Computed values

We ran PET-OMat-S (machine-learned potential) on Cu$_{3}$Mg$_{4}$Ru (space group P4/mmm, no. 123) and found that its volume is 15.5 Å³ per atom.